Computed values

ZrAu [P4/nmm, tetragonal], (1 0 1) slab, 12.2 Å thick by MS-PBEl (remark: doubtful: it includes the strain energy of another functional's geometry) -> surface formation energy 1.91 J m⁻²